[HSE06-D3(BJ)//r2SCAN+rVV10 with a CCSD(T) cluster correction] α-cristobalite SiO2(101) with 4.9 single silanols per nm², etch step (*CH2)(*O)2SiF + HF(g) + NH3(g) → (*CH2)(*O)SiF2 + *OH + NH3(g) (HF breaking the Si-O back bond, with NH3 as the proton's relay; CH2 in place of one of the site's O neighbours), 1.63 nm² cell (remark: r2SCAN+rVV10 missed its lab check on barriers; a lower adsorbed state, with the proton already passed, may exist): Ea (from the adsorbed state) = 1.05 eV
[ωB97M-V//r2SCAN+rVV10] amorphous Al2O3 with 7.2 OH per nm², reaction Si(nPr)Cl3 → Si(nPr)Cl2* + Cl* (Si(nPr)Cl3 = trichloro(propyl)silane), 1.11 nm² cell (remark: r2SCAN+rVV10 missed its lab check on barriers; includes a surface proton's move; one patch of a glass that a learned potential made; the slab has a lower form): activation barrier relative to the adsorbed state = 1.03 eV
[HSE06-D3(BJ)//r2SCAN+rVV10] 2×1 reconstruction of the clean Ge(001) surface, reaction C2H4(g) → C2H4* (addition to dangling bonds; one C atom bonds to each site) at neighbouring atoms of two dimers in one row (bare Ge and bare Ge), 2.56 nm² supercell (remark: r2SCAN+rVV10 missed its lab check on barriers): Ea from the adsorbed state = 0.43 eV, TS energy vs. separated reactants = -0.30 eV, barrier for the reverse reaction = 0.85 eV
[HSE06-D3(BJ)//r2SCAN+rVV10] otherwise bare Si(001)-(2×1), reaction PHC(CH3)3* → PC(CH3)3* + H* (decomposition of an adsorbed fragment; the group's H moves to a surface Si atom that is three or more bonds from its site, and its P atom bonds to a surface Si atom that is two bonds from its site) at the two atoms of one dimer (Si-PHC(CH3)3 and Si-H), 2.36 nm² supercell (remark: r2SCAN+rVV10 missed its lab check on barriers): Ea = 1.12 eV, barrier for the reverse reaction = 1.38 eV
[r2SCAN+rVV10] H-passivated Si0.75Ge0.25(001)-2×1, except at the reaction site, reaction Cl* + H* → HCl(g) (recombinative desorption) at the two atoms of one dimer (Si-Cl and Si-H), 2.41 nm² supercell (remark: this method missed its lab check on barriers; no saddle was found; one random arrangement of the alloy): Ea = 3.04 eV
[RPBE//r2SCAN+rVV10] Si(001)-(2×1) with spectator H adatoms and a single Ge atom in the closest equivalent top-layer site without a direct bond to the reaction site, reaction SiHCl3(g) → SiHCl2* + Cl* (dissociative adsorption) at the two atoms of one dimer (bare Si and bare Si), 2.36 nm² supercell (remark: r2SCAN+rVV10 missed its lab check on barriers): Ea from the adsorbed state = 0.29 eV, TS energy vs. separated reactants = 0.43 eV, barrier for the reverse reaction = 1.93 eV, overall activation energy, largest rise from any state to a later one = 0.43 eV
[rev-vdW-DF2//r2SCAN+rVV10] GaN(10-10) with all top-layer Ga and N atoms singly terminated by NH2 and H, respectively, etch step *Ga + *NH2 + HF(g) → *Ga-F + NH3(g) (HF turning NH2 into NH3), cell area 0.99 nm² (remark: not checked against measurements; a barrierless path may exist; a higher saddle may lie on the way; the saddle covers only a later part of the step): activation energy Ea referenced to the path's starting point = 0.57 eV, ETS (relative to separated reactants) = -0.55 eV
[r2SCAN+rVV10] clean Ru(0001), reaction C5H9O2* → C5H9O* + O* at a full inhibitor layer of pivalic acid (bound by tBuCOOH → C5H9O2* + ½ H2; 3.8 per nm²), surface cell area 1.57 nm² (remark: this method missed its lab check on layers' densities and losses): Ea = 0.92 eV
[r2SCAN+rVV10] amorphous Si3N4 surface with 4.3 NH2 nm⁻² and 4.3 NH nm⁻², reaction NH2* + nPrCOOH → C4H7O2* + NH3 (nPrCOOH = butanoic acid), surface cell area 1.16 nm² (remark: this method missed its lab check on barriers; its edge-sharing tetrahedra may be unusually reactive; one patch of a glass that a learned potential made; the slab has a lower form): activation barrier relative to the adsorbed state = 0.89 eV, apparent activation energy relative to the separated reactants = -0.23 eV
[r2SCAN+rVV10] amorphous MoO3 surface bearing 4.1 OH groups per square nanometer, a model of the native oxide on Mo metal, reaction O-H* + Hf(NO3)4 → O-Hf(NO3)3* + HNO3, surface cell area 1.46 nm² (remark: this method missed its lab check on barriers; one patch of a glass that a learned potential made): activation barrier relative to the adsorbed state = 0.58 eV, apparent activation energy relative to the separated reactants = -0.68 eV
[rev-vdW-DF2//r2SCAN+rVV10] clean TiN(100), reaction Ru(dmbd)(CO)3 → Ru(CO)3* + dmbd* (Ru(dmbd)(CO)3 = tricarbonyl(2,3-dimethylbutadiene)ruthenium) at a full inhibitor layer of butanethiol (bound by BuSH → C4H9S* + ½ H2; 5.6 per nm²), less one molecule per cell,, surface cell area 1.78 nm² (remark: not checked against measurements; from a constrained structure, not a true saddle; its electronic state is in doubt; the inhibitors move aside, over an unknown barrier; the reference layer relaxed to a lower form): activation barrier relative to the adsorbed state = 5.08 eV
[rev-vdW-DF2//r2SCAN+rVV10] YF3(010), ligand transfer F* + BCl3 → Cl* + BFCl2, which hands Cl to a top Y atom (originally bonded to 8 F), 1.66 nm² cell (remark: r2SCAN+rVV10 missed its lab check on barriers; a lower path may exist; the saddle may be that of another motion): Ea from the adsorbed state = 0.24 eV, ETS relative to the separated reactants = -0.46 eV, energy barrier of the back reaction from the adsorbed products = 0.14 eV, overall activation barrier including product desorption (maximum energy increase from any state to a subsequent one) = 0.31 eV